Computed values

Within SevenNet-l3i5 (machine-learned potential), tetragonal TaAlPb2O6 (P4/mmm) is found to have a cell volume per atom of 13 Å3/atom.
monoclinic Sn4S3Se3Te2 (Pm) was studied in DFT (PBEsol), where its cell volume per atom equals 26 Å3/atom.
In experiments on Ni2Ge (Pnma), the formation enthalpy is -26.3 kcal/mol (298 K). Within SevenNet-0 (machine-learned potential), Co2Si-type dinickel germanide is found to have a formation enthalpy of -0.3 eV per atom.
A (001)-oriented film of CuAl2 (about 13 Å thick ({111} on the underlying cubic axes), with Ni for the outermost Cu) was studied in DFT-LDA, where its near-Fermi-level density of states (DOS, window half-width ≈ 0.2 eV) equals 0.432 states/eV per atom.
The point defect Ga_Ni in ilmenite nickel titanate (1 in 8) was studied in r2SCAN meta-GGA, where its energy of substitution equals -0.7 eV.
Within MACE-MPA-0 (machine-learned potential), Ba4Ge2Se4TeS3 (Pm) is found to have a formation enthalpy of -1.4 eV per atom.
A (10-10)-oriented surface of rhombohedral Al2Ru4NbTi (R-3m) (6.2 Å film) was studied in SevenNet-l3i5 (machine-learned potential), where its surface formation energy equals 2.4 J/m².
Within DFT (PBE), the point defect N_O in tetragonal silica (I41/amd) (12.5% N) is found to have a total magnetic moment per cell of 1 Bohr magnetons.
Within optB86b-vdW, W3Cr2MoN6 (R3) is found to have a near-Fermi-level density of states (DOS, window half-width ≈ 0.4 eV) of 0.622 states/eV per atom.
The point defect Ag_Au in rhombohedral AuMg5 (R32) (1 in 4) was studied in r2SCAN meta-GGA (remark: doubtful: it includes the strain energy of another functional's geometry), where its energy of substitution equals 0.9 eV.
Within DFT (PBEsol), tetragonal ordered Mg0.5Hg0.5Se (P-4m2) (remark: doubtful) is found to have a static dielectric constant of 15.
tetragonal ordered Mg0.2Hg0.8Te (I-4m2) was studied in DFT (PBEsol), where its cell parameter a equals 4.612 Å, its c-axis length equals 32.30 Å, its crystal density equals 7.078 g/cc, its average nearest-neighbor distance ⟨dNN⟩ equals 2.811 Å and its closest atom–atom distance equals 2.789 Å.
Within DFT-LDA, the point defect Va_Sb^{0} (site 4 of 5) in monoclinic Al6Sb5As (Pm) (24-atom cell) (remark: doubtful) is found to have a total magnetic moment per cell of 0.243 Bohr magnetons and a highest spin magnetic moment among all atomic sites of 0.057 Bohr magnetons.
The (11-20) surface of InAlAsSb (P3m1) (10.8 Å film) was studied in DFT (PBEsol), where its surface formation energy equals 0.5 J/m².
Within DFT (PBEsol), orthorhombic TiZrHf2N4 (Cmmm) is found to have a cell parameter a of 6.280 Å, a length of lattice vector b of 8.884 Å and a c-axis length of 3.147 Å.
Within DFT (PBE), a (11-20)-oriented surface of trigonal AlGaInP3 (P3m1) (4.0 Å film) is found to have an electron affinity (EA) of 3.6 eV.
Within DFT (PBEsol), the point defect Va_Cs^{0} in perovskite cesium calcium fluoride (35-atom cell, from the pure elements) is found to have a formation enthalpy of 6.5 eV.
Within DFT (PBE), rhombohedral Hf12AsS20Se3 (R3) (remark: doubtful: the moment doesn't fit the electron count, so bands are partly filled on this k-mesh) is found to have a highest spin magnetic moment among all atomic sites of 0.311 Bohr magnetons.
A (11-20)-oriented surface of hexagonal Na3Cl2Br (P-6m2) (8.0 Å film) was studied in PBE+D3(BJ) (remark: doubtful: it includes the strain energy of another functional's geometry), where its surface formation energy equals 0.4 J/m².
In experiments on Ge (Fd-3m), the vacancy formation energy is 192.9 kJ/mol. The point defect Va_Ge^{0} in simple cubic germanium (32-atom cell, from the pure elements) was studied in DFT (PBEsol) (remark: doubtful), where its formation enthalpy equals 0.7 eV.
Bi substituting for Mn in MnS (R-3m) (1 in 14) was studied in DFT (PBE) (remark: doubtful), where its energy of substitution equals 2.0 eV.
Within DFT (PBE), Cd substituting for Ga in GaBi (P4/nmm) (25% Cd) (remark: doubtful) is found to have a c-axis length of 5.171 Å.
Within PET-OMAD-S (machine-learned potential), cubic ordered Si0.5Sn0.375Ge0.125 (Pm-3m) is found to have a bulk modulus of 73 GPa.
A15 Nb3Sn (Pm-3n) was studied in DFT (PBEsol), where its near-Fermi-level density of states (DOS, window half-width ≈ 0.4 eV) equals 1.168 states/eV per atom and its highest Γ-point phonon frequency of the simulation cell equals 207.6 cm^-1.